First-principles data

Formula	Space group	Case	Method	Remark	Result	observed
anti-K2NiF4-type Ca$_{4}$Bi$_{2}$O	-	substitutional S on the O site ($\mathrm{S_{O}}$), 1 of 5 replaced	r²SCANh	-	theoretical widest DOS gap near the Fermi level E$_{F}$ 1.710 eV; theoretical occupied-unoccupied gap 1.710 eV	-
Na$_{6}$S$_{2}$O$_{9}$	I4/mmm, No. 139	-	DFT-HSE06	-	theoretical widest DOS gap near the Fermi level E$_{F}$ 4.728 eV; theoretical occupied-unoccupied gap 4.728 eV	-
KB$_{3}$S$_{5}$	P1, No. 1	substitutional Te on the S site ($\mathrm{Te_{S}}$) (site 2 of 5), 1 of 20 replaced	DFT-HSE06	-	theoretical widest DOS gap near the Fermi level E$_{F}$ 2.963 eV; theoretical occupied-unoccupied gap 2.963 eV	-
15R-SiC	R3m	Ir substituting for Si (site 2 of 5), 1 in 20	r²SCAN+D3(BJ)-ATM	doubtful	theoretical widest DOS gap near the Fermi level E$_{F}$ 0.736 eV	undoped SiC (15R, R3m): band gap = 3.0 eV (indirect)
SrV$_{3}$O$_{7}$	Pmmn, No. 59	-	N12-SX	-	theoretical widest DOS gap near the Fermi level E$_{F}$ 3.508 eV; theoretical occupied-unoccupied gap 3.508 eV; maximum atom-resolved spin moment 0.974 Bohr magnetons	-
ordered InP$_{0.5}$As$_{0.25}$Sb$_{0.25}$	P$\bar{4}$m2, No. 115	substitutional Se on the Sb site ($\mathrm{Se_{Sb}}$), 1 of 4 replaced	DFT-HSE06	-	theoretical widest DOS gap near the Fermi level E$_{F}$ 0.329 eV; theoretical occupied-unoccupied gap 0.000 eV	-
ordered CdS$_{0.5}$Se$_{0.125}$Te$_{0.375}$	P1, No. 1	neutral Cd vacancy defect ($\mathrm{Vac_{Cd}}$) (site 8 of 8), 32-site supercell	DFT-PBEsol	-	theoretical widest DOS gap near the Fermi level E$_{F}$ 0.653 eV; theoretical occupied-unoccupied gap 0.000 eV	-
In2Ga2P3As	Pm	-	DFT-HSE06	-	theoretical widest DOS gap near the Fermi level E$_{F}$ 1.263 eV; theoretical occupied-unoccupied gap 1.263 eV	-
In$_{7}$Al$_{28}$As$_{12}$S$_{2}$Sb$_{21}$	P1, No. 1	closely spaced impurity pair	DFT-r2SCAN	-	theoretical widest DOS gap near the Fermi level E$_{F}$ 0.368 eV; theoretical occupied-unoccupied gap 0.368 eV	-
MnTiF$_{6}$	Fm$\bar{3}$m, No. 225	neutral Mn vacancy defect ($\mathrm{Vac_{Mn}}$), 32-site supercell	DFT-PBEsol	-	theoretical widest DOS gap near the Fermi level E$_{F}$ 1.103 eV; theoretical occupied-unoccupied gap 0.000 eV	-
ordered Sc$_{0.5}$In$_{0.25}$Ga$_{0.25}$N	Pmmm, No. 47	-	DFT-HSE06	-	theoretical widest DOS gap near the Fermi level E$_{F}$ 1.409 eV; theoretical occupied-unoccupied gap 1.409 eV	-
YTeBr	Pmmn	La substituting for Y, 1 in 8	HSE06+D3(BJ)	-	theoretical widest DOS gap near the Fermi level E$_{F}$ 2.059 eV; theoretical occupied-unoccupied gap 2.059 eV	-
SrPb$_{3}$Ti$_{4}$O$_{12}$	Amm2, No. 38	substitutional Sb on the Pb site ($\mathrm{Sb_{Pb}}$) (site 1 of 3), 1 of 6 replaced	DFT-HSE06	doubtful: the k-mesh, or the interpolation on it, may be too coarse	theoretical widest DOS gap near the Fermi level E$_{F}$ 3.057 eV; total spin moment per cell 0.003 Bohr magnetons; maximum atom-resolved spin moment 0.001 Bohr magnetons	-
La$_{2}$ScFeO$_{6}$	P$\bar{1}$, No. 2	neutral Li interstitial ($\mathrm{Li_{i}}$), 30-site supercell	TASK	not the ground state; doubtful	theoretical widest DOS gap near the Fermi level E$_{F}$ 1.843 eV	-
Sb4SSe3Te2	Cm	-	r²SCANh	-	theoretical widest DOS gap near the Fermi level E$_{F}$ 0.912 eV; theoretical occupied-unoccupied gap 0.912 eV	-
HgIn$_{2}$S$_{4}$	Fd$\bar{3}$m, No. 227	-	DFT-PBEsol	-	theoretical widest DOS gap near the Fermi level E$_{F}$ 0.453 eV; theoretical occupied-unoccupied gap 0.453 eV	band gap = 2.0 eV (spinel)